[HSE06] Sc6Al2O (space group Fm-3m) (remark: doubtful: it includes the strain energy of another functional's geometry): ΔE_f = -0.93 eV atom⁻¹
[PBEsol] Ca2Pt (space group Fm-3m): ΔE_f = -0.70 eV atom⁻¹
[OFR2] Sn4GeS4Se6 (space group P3m1) (remark: doubtful: it includes the strain energy of another functional's geometry): ΔE_f = -0.37 eV atom⁻¹
[r2SCAN] In2GaPAs2 (space group Pm): ΔE_f = -0.38 eV atom⁻¹
[r2SCAN] SrCaIr3Rh (space group R-3m): ΔE_f = -0.41 eV atom⁻¹
[mBEEF] BaP2HfO6 (space group R-3): ΔE_f = -2.87 eV atom⁻¹
[HSE06] Pb4Sn3S6Se (space group Cm): ΔE_f = -0.46 eV atom⁻¹
[PBEsol] Ti2Ge3 (space group C2/m): ΔE_f = -0.49 eV atom⁻¹
[r2SCAN] SrMgPd2Cd (space group I-4m2): ΔE_f = -0.56 eV atom⁻¹
[RPA@PBEsol] TiFeCoGe (space group F-43m) (remark: doubtful: it includes the strain energy of another functional's geometry): ΔE_f = -0.42 eV atom⁻¹
[PBEsol] ordered PdGe0.5Si0.5 (space group Pmc21): ΔE_f = -0.55 eV atom⁻¹
[BEEF-vdW] ordered Si1.5Sn0.5C (space group P3m1): ΔE_f = 0.42 eV atom⁻¹
[BEEF-vdW] TiBi2Sb (space group Cmc21) (remark: doubtful: it includes the strain energy of another functional's geometry): ΔE_f = -0.03 eV atom⁻¹
[TM] Fe2AlB2 (space group Cmmm) (remark: doubtful: it includes the strain energy of another functional's geometry): ΔE_f = -0.45 eV atom⁻¹
[SevenNet-0 (machine-learned potential)] BaAl2ZrO6 (space group P4/mmm): ΔE_f = -2.87 eV atom⁻¹
[LDA] RuCoPtPd (space group Pmmm) (remark: doubtful: it includes the strain energy of another functional's geometry): ΔE_f = 0.17 eV atom⁻¹
[HSE06] CrBrI2 (space group Amm2) (remark: not the ground state; doubtful: it includes the strain energy of another functional's geometry): ΔE_f = -0.87 eV atom⁻¹
[LDA] GeSSe (space group Pm) (remark: doubtful: it includes the strain energy of another functional's geometry): ΔE_f = -0.24 eV atom⁻¹
[PET-OMat-S (machine-learned potential)] Bi2Sb2Se3Te3 (space group R3m), R3m-type order, 0% pairs of dissimilar atoms (remark: doubtful: it includes the strain energy of another functional's geometry): ΔE_f = -0.24 eV atom⁻¹
[SG4] HfWSe4 (space group P2/m) (remark: doubtful: it includes the strain energy of another functional's geometry): ΔE_f = -0.76 eV atom⁻¹
[PBEsol+D3(BJ)] Na5InF8 (space group I-4): ΔE_f = -2.80 eV atom⁻¹
[SCAN+rVV10] Pb3GeS2SeTe (space group I4mm) (remark: doubtful: it includes the strain energy of another functional's geometry): ΔE_f = -0.40 eV atom⁻¹
[PBEsol] Si7Ge2Sn5 (space group R3m) (remark: doubtful: it includes the strain energy of another functional's geometry): ΔE_f = 0.13 eV atom⁻¹
[HSE06] CaSnS2 (space group P4/nmm), initial structure: P21/m: ΔE_f = -1.30 eV atom⁻¹